[DD-PBE0 on HSE06 geometries] monoclinic InGaZnO4 in No. 10, Mg_Zn-Li_Zn complex, Ga and Zn ordered in rows, charge 0, spin 1/2, about C1 symmetry, nucleus: In with 6 O at 2.14 to 2.26 Å, 3.11 Å from the atom with the most spin: quadrupolar coupling constant C_Q of ¹¹⁵In = 209 MHz, Voronoi spin population of the atom = -0.003 electrons